Simulation summary

MoAl<sub>5</sub> intermetallic (P6<sub>3</sub>22); DFT (LDA); electronic density of states near the Fermi level (within about 0.4 eV): 0.206 states/eV per atom
Hf2WTiO8 (Cmmm), neutral O vacancy (next to 2 Hf and 1 Ti), 24-atom cell; DFT-PBEsol; electronic density of states near the Fermi level (within about 0.4 eV): 0.529 states/eV per atom
IrCoAl<sub>2</sub> intermetallic (P4/mmm), Ga substituting for Al (Ga<sub>Al</sub>), with 25% gallium; DFT-PBE (remark: doubtful: the average over energy may be far from the value at the Fermi level itself, and can even change the other way); electronic density of states near the Fermi level (within about 0.4 eV): 0.332 states/eV per atom
ZrHg<sub>3</sub> intermetallic (Pm-3m), Cu substituting for Zr (Cu<sub>Zr</sub>), 1 of 8 replaced; DFT-PBE (remark: doubtful); electronic density of states near the Fermi level (within about 0.4 eV): 0.650 states/eV per atom
L10 PdPt, neutral interstitial O atom (O<sub>i</sub>), 32-atom supercell; DFT-r2SCAN (remark: doubtful); electronic density of states near the Fermi level (within about 0.4 eV): 1.322 states/eV per atom
Hf<sub>2</sub>ZrCN (R3m); LAK (remark: doubtful: the average over energy may be far from the value at the Fermi level itself, and can even change the other way); electronic density of states near the Fermi level (within about 0.4 eV): 0.445 states/eV per atom
InBP<sub>2</sub> (P3m1), Si substituting for In (Si<sub>In</sub>), with 11.1% silicon; DFT-PBE (remark: doubtful); electronic density of states near the Fermi level (within about 0.4 eV): 0.154 states/eV per atom
GaB<sub>5</sub>P<sub>3</sub>As<sub>3</sub> (P3m1), Ge substituting for B (Ge<sub>B</sub>) (site 3 of 5), 1 of 15 replaced; DFT (LDA); electronic density of states near the Fermi level (within about 0.4 eV): 0.138 states/eV per atom
SnSi4CGe4 (Cm), neutral Ge vacancy (site 1 of 4), 30-atom cell; vdW-DF-cx; electronic density of states near the Fermi level (within about 0.4 eV): 0.121 states/eV per atom
cubic Nb<sub>3</sub>Sn; DFT-r2SCAN (remark: doubtful); electronic density of states near the Fermi level (within about 0.4 eV): 1.023 states/eV per atom
CuGaAl<sub>4</sub>O<sub>8</sub> (copper gallium aluminum oxide) (F-43m), Mg substituting for Al (Mg<sub>Al</sub>), 1 of 8 replaced; DFT (LDA); electronic density of states near the Fermi level (within about 0.4 eV): 0.207 states/eV per atom
Ti<sub>3</sub>NiSi<sub>4</sub> (titanium nickel silicide) (Pm), neutral interstitial Ti (Ti<sub>i</sub>), 32-atom supercell; DFT-PBEsol (remark: doubtful: the average over energy may be far from the value at the Fermi level itself, and can even change the other way); electronic density of states near the Fermi level (within about 0.4 eV): 0.536 states/eV per atom